Crystal	Space group	System	Method	Remark	Result
Ni2 O7 P1 V1	Cm, #8	neutral oxygen monovacancy (site 1 of 5), periodic cell with 33 atoms	r²SCAN+rVV10	-	total spin magnetic moment of the cell 12 μB; largest local magnetic moment (spin contribution) 1.680 μB
AgIn2AsS2	I-4m2	Te substituting for As, 1 in 5	r²SCAN-L	doubtful: it includes the strain energy of another functional's geometry	substitutional energy 0.54 eV
V3Ru	Fm-3m	(110) surface, 6.3 Å film	HISS	-	calculated band-gap energy 0.00 eV
BaMnRhP2 (barium manganese rhodium phosphide)	I-4m2, #119	-	HSE	doubtful: it includes the strain energy of another functional's geometry	formation energy per atom -0.64 eV atom⁻¹
Pb5SnS6 (lead tin sulfide)	C2/m, #12	(010) face, 12.5 Å thick	r²SCAN	-	nearest-neighbor distance averaged over all atoms 2.718 Å; geometric slab thickness excluding atomic radii 10.86 Å; minimum interatomic distance 2.622 Å
As2 In6 P1 Sb3	Cm, #8	-	r²SCAN	-	a 23.10 Å; b 4.466 Å; length of lattice vector c 7.723 Å
SnPtO4 (tin platinum oxide)	-	atomically thin sheet	HSE	-	conduction band minimum below the vacuum level 4.69 eV
Nb3Ir	Pm-3n	Lu substituting for Nb, 2.08% Lu	r²SCAN	-	density of states within about 0.4 eV of the Fermi energy 0.633 states/eV per atom